CCSD(T)//ωB97X-D3(BJ) gives the gas-phase dissociative electron attachment e⁻ + BF3(NH3) → BF3⁻ + NH3 (remark: not checked against measurements) an E_th (thermochemical, 0 K) of 1.46 eV. r²SCAN-D4//ωB97X-D3(BJ) gives the gas-phase dissociative ionization e⁻ + GaMeCl → GaCl + CH3⁺ + 2 e⁻ (remark: not checked against measurements) an E_th (thermochemical, 0 K) of 11.02 eV. PBE0-D3(BJ)//ωB97X-D3(BJ) predicts that the gas-phase dissociative electron attachment e⁻ + nPrCOOH → nPr + HOCO⁻ (parent molecule: butyric acid) (remark: not checked against measurements) has an E_th (thermochemical, 0 K) of 2.63 eV. ωB97M-V//ωB97X-D3(BJ) gives Rh–F bond scission on electron attachment to gas-phase RhF giving Rh⁻ and neutral F (remark: not checked against measurements; unsure, as CCSD(T) disagrees; an atom's spin-orbit lowering may be too small) an E_th (thermochemical, 0 K) of 3.23 eV. CCSD(T)//ωB97X-D3(BJ) predicts that the gas-phase ion-pair formation e⁻ + SH(OEt) → SH⁻ + OEt⁺ (rearranged) + e⁻ (remark: not checked against measurements) has an E_th (thermochemical, 0 K) of 6.62 eV. ωB97M-V//ωB97X-D3(BJ) predicts that the gas-phase dissociative ionization e⁻ + SnCl3(dmae) → SnCl2(dmae)⁺ + Cl + 2 e⁻ (dmae: 2-dimethylaminoethoxo) (remark: not checked against measurements) has an E_th (thermochemical, 0 K) of 10.10 eV. PBE0-D3(BJ)//ωB97X-D3(BJ) gives the gas-phase dissociative ionization e⁻ + WF5(NHMe) → WF5 + NHMe⁺ (rearranged) + 2 e⁻ (remark: not checked against measurements) an E_th (thermochemical, 0 K) of 9.32 eV. r²SCAN-D4//ωB97X-D3(BJ) predicts that the gas-phase dissociative electron attachment e⁻ + ZnMe2(PMe3) → ZnMe(PMe3)⁻ (as loosely held pieces) + CH3 (remark: not checked against measurements) has an E_th (thermochemical, 0 K) of 2.30 eV. CCSD(T)//ωB97X-D3(BJ) predicts that the gas-phase dissociative ionization e⁻ + SiCl(NH3) → Si(NH3) + Cl⁺ + 2 e⁻ (remark: not checked against measurements) has an E_th (thermochemical, 0 K) of 17.12 eV. r²SCAN-D4//ωB97X-D3(BJ) predicts that the gas-phase ion-pair formation e⁻ + CH2FCHF → C2H3F⁺ + F⁻ + e⁻ (parent molecule: 1,2-difluoroethyl radical) (remark: not checked against measurements) has an E_th (thermochemical, 0 K) of 8.89 eV. ωB97M-V//ωB97X-D3(BJ) predicts that the gas-phase dissociative ionization e⁻ + BMe(OH) → B(OH) + CH3⁺ + 2 e⁻ (remark: not checked against measurements) has an E_th (thermochemical, 0 K) of 12.01 eV. r²SCAN-D4//ωB97X-D3(BJ) predicts that electron-impact cracking of SiF(OH)3 gas to SiF(OH)2⁺ + OH + 2e⁻ (remark: not checked against measurements) has an E_th (thermochemical, 0 K) of 13.19 eV.